Computed values

When a surface Cu atom (bonded to 9 Cu, and to Cl of the adsorbate; level with the adsorbate-free surface's top heavy atom; one of 6 alike) beside intact adsorbed MoOCl4 on adsorbate-free Cu (111) facet (1.14 nm⁻² coverage) is calculated with PBEsol ΔSCF on r2SCAN+rVV10 geometries (remark: its lab check passed, but had no case like this; at best metastable, as a reacted form is lower), the Cu 2p3/2 core-electron binding energy (CEBE) from EF on a scale anchored to one measured line is 932.64 eV and the Cu 2p3/2 core-level shift with respect to the substrate line is -0.17 eV.